Calculated properties

In3AlSb2As2 (space group C2, no. 5) was studied in PBEsol, where its lowest optical phonon at the zone centre (negative if imaginary) equals 46.24 cm⁻¹.
Mg4PBr5 (space group P-62m, no. 189) (lattice parameters set to Mg4PCl5 values) was studied in PBE, where its lowest optical phonon at the zone centre (negative if imaginary) equals 35.31 cm⁻¹.
TaNb3P4 (space group Cmmm, no. 65) was studied in PET-MAD-S 1.6 (machine-learned potential) (remark: doubtful: it relaxed to a cell whose proportions differ from the given one's by over 8%), where its lowest optical phonon at the zone centre (negative if imaginary) equals -198.8 cm⁻¹.
Within PET-OMat-S+D3(BJ) (machine-learned potential), cinnabar (mercury(II) sulfide) (space group P3221, no. 154) is found to have a lowest optical phonon at the zone centre (negative if imaginary) of 37.80 cm⁻¹.